formula  space group  theory  bulk modulus (Reuss bound) at room temperature calculated with r²SCAN [GPa]
LuFe₂B₆  Immm, no. 71  r2SCAN, Reuss's bound at 300 K  202